* Si2H6(ads) → SiH3SiH2(ads) + H(ads) on Si-terminated CoSi2(111), PF3-precovered at 1.8 nm⁻², slab area 1.12 × 10⁻¹⁴ cm² per cell: optB88-vdW//rev-vdW-DF2 (remark: not checked against measurements; an adsorbed state may be short-lived) reaction energy (each species adsorbed separately) -0.59 eV
* glassy La2O3, reaction La-O + HBr → La-Br + H-O of one molecule with one La-O bond, single site chosen for a low-energy product: bond length 2.36 Å, La under attack bound to 6 O, departing O bound to 3 La with angles of 105° and 114° to that bond: r²SCAN on r²SCAN+rVV10 geometries (remark: the same calculation in r2SCAN+rVV10 missed its lab check on reaction energies; a learned potential made the glass; other bonds change too; the search is unsure in glasses with a metal; the molecule falls apart with no barrier; the attacked bond doesn't fully break) reaction energy (from the free gas and the empty glass, negative if favourable) -2.45 eV
* splitting of Ru(PF3)5* into Ru(PF3)4* and PF3* on the (0001) face of ruthenium with preadsorbed iodine at 2.5 × 10¹⁴ cm⁻², slab area 1.59 × 10⁻¹⁴ cm² per cell: rev-vdW-DF2 (remark: this method puts whole depositions too far uphill; an adsorbed state may be short-lived; the layer rearranges into a lower form than its reference; the layer has a lower arrangement that the search missed; the search may have missed a lower arrangement of the layer) reaction energy (each species adsorbed separately) -2.91 eV
* the reaction CHCCHCHCHC* → CCHCHCHCC* + H* on Al/Ru-terminated RuAl(110): optB88-vdW//rev-vdW-DF2 (remark: not checked against measurements) reaction energy (each species adsorbed separately) 0.23 eV
* loss of one F atom from adsorbed CFO to the Pt(111) surface, leaving CO* and F*: rev-vdW-DF2 (remark: not checked against measurements) reaction energy (each species adsorbed separately) -0.18 eV
* borophosphosilicate glass with three B and two P to 14 Si (modelled as Si28B6P4O75), reaction P-O + HBr → P-Br + H-O of one molecule with one P-O bond, at one 1.56 Å bond picked as typical, with the attacked P bonded to 4 O, and the leaving O to 1 P and 1 Si at an angle of 138° to the bond: PBE0-D3(BJ) on r²SCAN+rVV10 geometries (remark: the same calculation in r2SCAN+rVV10 missed its lab check on reaction energies; the glass is a bond-switching model) reaction energy (from the free gas and the empty glass, negative if favourable) 0.71 eV
* dissociation of adsorbed CH2CNH into CH2CN* and H* on Al-terminated NiAl(100): optB88-vdW//rev-vdW-DF2 (remark: not checked against measurements) reaction energy (each species adsorbed separately) -0.31 eV
* dissociation of adsorbed Al(CH2CHCH2)I into Al(CH2CHCH2)* and I* on Al-terminated Ni2Al3(10-11): rev-vdW-DF2 (remark: this method puts whole depositions too far uphill) reaction energy (each species adsorbed separately) -0.05 eV
* reaction Rh(MeCp)(chd)* → Rh(MeCp)* + chd* on Rh(100), chd: 1,3-cyclohexadiene: optB88-vdW//rev-vdW-DF2 (remark: this method puts whole depositions too far uphill; an adsorbed state has a lower form, perhaps behind a barrier; a ligand is bound by another atom than usual; an adsorbate's ring lies on the surface, and has nearly left its metal) reaction energy (each species adsorbed separately) -2.82 eV
* OH-covered a-SiO2 with 4.1 OH nm⁻², reaction O-H* + O-GeH3* → (O)2GeH2* + H2 (later ligand exchange; following O-H* + Ge2H6 → O-GeH3* + GeH4; the grafted Ge is bonded to one O of the surface; GeH3 = germyl), slab model with a 1.45 nm² lateral cell: rev-vdW-DF2//r²SCAN+rVV10 (remark: not checked against measurements; may be largely strain; one patch of a glass that a learned potential made) reaction energy (to the separated products) 0.42 eV, reaction energy (to the adsorbed products, before desorption) 0.34 eV, desorption energy of the gaseous product 0.08 eV
* the reaction CH3CH2I* → CH2CH2I* + H* on Ir(111) precovered with 11.6 F per nm², 1.03 nm² cell: optB88-vdW//rev-vdW-DF2 (remark: not checked against measurements) reaction energy (each species adsorbed separately) 0.09 eV
* Mo(NH3)P(PF3)2* dissociation to Mo(NH3)(PF3)2* and P* on the Mo/N termination of β-Mo2N(001): optB88-vdW//rev-vdW-DF2 (remark: this method puts whole depositions too far uphill) reaction energy (each species adsorbed separately) 0.12 eV
* decomposition of Si3H8* to SiH3SiHSiH3* + H* over silicon-terminated NbSi2(10-12) with preadsorbed bromine (6.5 atoms/nm²), slab area 1.53 × 10⁻¹⁴ cm² per cell: rev-vdW-DF2 (remark: not checked against measurements; the surface itself rearranges; an adsorbed state may be short-lived; the layer rearranges into a higher form than its reference, and a lower one may exist) reaction energy (each species adsorbed separately) 0.14 eV
* phosphorus-doped oxide (PSG) with 1 P per 8 Si (Si32P4O74 cell), reaction P-O + H2S → P-SH + H-O of one molecule with one P-O bond, at a single typical bond 1.55 Å long, where the attacked phosphorus has 4 P–O bonds and the leaving oxygen has 1 O–P and 1 O–Si bonds 152° apart: PBE0-D3(BJ) on r²SCAN+rVV10 geometries (remark: the same calculation in r2SCAN+rVV10 missed its lab check on reaction energies; the glass is a bond-switching model) reaction energy (from the free gas and the empty glass, negative if favourable) 0.69 eV
* fluorinated β-Ga2O3 (010) surface with an F coverage of 11.6 nm⁻², ligand transfer F* + AlCl(CH3)2 → Cl* + AlF(CH3)2, which hands Cl to a top Ga atom (originally bonded to 3 F and 2 O; already with 1 Cl in place of as many F), periodic surface cell, 1.37 nm² in area: HSE06-D3(BJ)//r²SCAN+rVV10 (remark: not checked against measurements; other bonds change too; the ligand ends on another atom; the surface is metastable, as it has a lower form) reaction energy (from the most strongly bound state found to the separated products) 2.22 eV
* reaction Ta((CH3)3CN)(HN(CH3)2)(N(CH3)2)N* → Ta((CH3)3CN)(N(CH3)2)N* + HN(CH3)2* on N-terminated ε-TaN(10-11): RPBE//rev-vdW-DF2 (remark: this method puts whole depositions too far uphill) reaction energy (each species adsorbed separately) -0.60 eV
* otherwise H-passivated Ge(001)-2×1 surface, reaction BCl2* + H* → BCl* + HCl(g) (elimination from an adsorbed fragment; the group's Cl leaves with the other site's H, and its B atom bonds to that site) at the two atoms of one dimer (Ge-BCl2 and Ge-H), slab model with a 2.56 nm² lateral cell: HSE06-D3(BJ)//r²SCAN+rVV10 (remark: not checked against measurements; other bonds change too) reaction energy (to the separated products) 2.39 eV, reaction energy (to the adsorbed products, before desorption) 2.11 eV, desorption energy of the gaseous product 0.28 eV
* amorphous TiO2, reaction Ti-O + CH3OH → Ti-OCH3 + H-O of one molecule with one Ti-O bond, at one 2.08 Å bond picked for a low transition state, with the attacked Ti bonded to 5 O, and the leaving O to 2 Ti at an angle of 143° to the bond: r²SCAN+rVV10 (remark: this method missed its lab check on reaction energies; a learned potential made the glass; other bonds change too; the search is unsure in glasses with a metal; the attacked bond doesn't fully break) reaction energy (from the free gas and the empty glass, negative if favourable) -0.21 eV
* 3C-SiC(001)-2×1 with H on all other surface sites, reaction BH2* → BH* + H* (decomposition of an adsorbed fragment; the group's H moves to a surface Si atom that is bonded to its site) at the two atoms of one dimer (Si-BH2 and bare Si), slab model with a 1.52 nm² lateral cell: RPBE//r²SCAN+rVV10 (remark: not checked against measurements; other bonds change too; the surface rearranged as it relaxed) reaction energy -0.10 eV
* TaCl* → Ta* + Cl* bond scission on Al-terminated Al3Ta (110) pre-covered with 17.2 Al nm⁻², slab area 1.4 × 10⁻¹⁴ cm² per cell: optB88-vdW//rev-vdW-DF2 (remark: this method puts whole depositions too far uphill; the surface itself rearranges; an adsorbed state may be short-lived) reaction energy (each species adsorbed separately) 1.24 eV
* reaction Ti(CH3)2Cp2* → Ti(CH3)2(Cp)* + (Cp)* on Si/Ti-terminated C54-TiSi2(131) (axes a < b < c): r²SCAN+rVV10//rev-vdW-DF2 (remark: this method puts whole depositions too far uphill) reaction energy (each species adsorbed separately) -2.21 eV
* glassy GeSe2, reaction Se-Se + H2S → Se-SH + H-Se of one molecule with one Se-Se bond, lowest-lying among such bonds considered: r²SCAN on r²SCAN+rVV10 geometries (remark: the same calculation in r2SCAN+rVV10 missed its lab check on reaction energies; a learned potential made the glass) reaction energy (from the free gas and the empty glass, negative if favourable) 0.22 eV
* CH2CC* → CHCC* + H* on Al/Cu-terminated η2-CuAl(001) (axes b < c < a): RPBE//rev-vdW-DF2 (remark: not checked against measurements) reaction energy (each species adsorbed separately) 0.51 eV
* glassy Y2O3, reaction Y-O + HCl → Y-Cl + H-O of one molecule with one Y-O bond, lowest-lying among such bonds considered: r²SCAN on r²SCAN+rVV10 geometries (remark: the same calculation in r2SCAN+rVV10 missed its lab check on reaction energies; a learned potential made the glass; the search is unsure in glasses with a metal; the attacked bond doesn't fully break; includes a lasting rearrangement of the glass; includes a settling of the glass itself) reaction energy (from the free gas and the empty glass, negative if favourable) -1.93 eV